Calculated properties

crystal  case  theory  remark  result
In_Hf near the a-HfO₂/a-InGaZn₄O₇ interface  within a-HfO₂, 2.6 Å beyond interface 1, first shell of 7 O  DFT-HSE06  one site in one model; includes a wider rearrangement of the stack; involves a charge at which the stack's own anions bond to each other; this method missed its lab check  transition level above valence band of amorphous InGaZn4O7 (+1/-1) 1.50 eV; transition level below conduction band of amorphous InGaZn4O7 (+1/-1) 0.97 eV; transition level above valence band of amorphous HfO2 (+1/-1) 1.28 eV; transition level below conduction band of amorphous HfO2 (+1/-1) 4.28 eV
N_O near the a-Al₂O₃/a-InGaZn₄O₇ interface  z = 2.2 Å into amorphous InGaZn₄O₇, with z = 0 at interface 1  HISS  one site in one model; a metastable level in HSE06; the glass itself may hold the carrier; includes a wider rearrangement of the stack; the same calculation in HSE06 missed its lab check  transition level above valence band of amorphous InGaZn4O7 (+2/+1) 2.55 eV